First-principles data

With r2SCAN, we obtain for a dilute B solute in Hf3Al3C5 (P63/mmc) an enthalpy of solution of B substituting for C of -0.17 eV, an enthalpy of solution of B substituting for C at the solubility limit of 0.61 eV and a change in supercell volume on replacing one carbon atom with boron of 3.3 Å³. Calculations on a dilute B solute in Ta3C (R-3m) with r2SCAN yield an enthalpy of solution of B substituting for C of -1.48 eV, an enthalpy of solution of B substituting for C at the solubility limit of 0.38 eV and a change in supercell volume on replacing one carbon atom with boron of 1.6 Å³. With r2SCAN, we obtain for an isolated B impurity in C3V2Zr2 (C2/m) an enthalpy of solution of B substituting for C of -0.48 eV, an enthalpy of solution of B substituting for C at the solubility limit of 1.19 eV and a change in supercell volume on replacing one carbon atom with boron of 2.1 Å³. Calculations on an isolated B impurity in Al3C4Zr2 (P63/mmc) with PBEsol yield an enthalpy of solution of B substituting for C of 0.23 eV, an enthalpy of solution of B substituting for C at the solubility limit of 0.96 eV and a change in supercell volume on replacing one carbon atom with boron of 3.5 Å³. Calculations on an isolated B impurity in C4Ti2V3 (C2/m) with r2SCAN yield an enthalpy of solution of B substituting for C of -0.50 eV, an enthalpy of solution of B substituting for C at the solubility limit of 0.90 eV and a change in supercell volume on replacing one carbon atom with boron of 1.5 Å³.